Computed values

Task: estimate the r2SCAN result for Y₃AlS₆ [Cmc2₁, No. 36].
Answer: electron polaron coupling constant α 1.78, polaron binding energy for electrons 72 meV, effective mass of the electron polaron 1.2 mₑ and effective LO phonon energy ħω_LO 40 meV

Q: What does r2SCAN give for ordered Hg₀.₅Zn₀.₅S [Cm, No. 8]?
A: The cV(298 K) is 0.279 J/(g K).